Computed values

Crystal  Symmetry  System  Functional  Work function φ [eV]
Ru3Ni  Cmc21  (110) surface, 9.0 Å film  DFT (PBE)  4.78